crystal, space group, case, method, remark, result
Y2AuGe, "Amm2, no. 38", on the lattice of Y2PdGe, r2SCAN meta-GGA, -, mean nearest-neighbour distance 2.897 Å; avg. NN distance at the Au site (9 neighbors) 2.974 Å
Ni2Cu2Al, "I4/mmm, no. 139", +2% biaxial strain in the (001) plane, PET-OMat-S (machine-learned potential), -, "ΔE vs. the undeformed cell 0.910 meV per atom; average in-plane normal stress (+ tensile, − compressive) 0.743 GPa"
HfSn2GeO8, "Cmm2, no. 35", -, r2SCAN meta-GGA, without LO-TO splitting, maximum zone-center phonon frequency (no LO-TO splitting) 796 cm^-1
V2TiWS8, "Pmm2, no. 25", -, rVV10, -, lowest optical-branch frequency at the BZ center (negative for an imaginary mode) 25.03 cm^-1
InAl2NP2, "P3m1, no. 156", at 8 GPa, rSCAN, -, calculated direct band gap 0.587 eV
MgZrZn, "P4/nmm, no. 129", -, GGA-PBEsol, -, electronic density of states near the Fermi level (within about 0.2 eV) 0.565 states/eV per atom
Ge3Si2C3, Fmm2, -, HISS, -, calculated direct band gap 1.419 eV
Cd2AsI, "I-42d, no. 122", -, HSE06 hybrid DFT, -, formation energy from the elements -0.44 eV atom⁻¹